Crystal & System & Theory & Remark & Length of the shortest adsorbate-to-surface I-Zr bond [Å] & Length of the shortest adsorbate-to-surface Ti-O bond [Å] & Largest I-Ti bond length change upon adsorption [Å] \\
\hline
TiI₄ on clean monoclinic ZrO₂(1̄11) & associative (non-dissociative) adsorption at 0.75 nm⁻² & r2SCAN+rVV10 & at best metastable, as a reacted form is lower in r2SCAN+rVV10 & 3.17 & 1.73 & 0.376 \\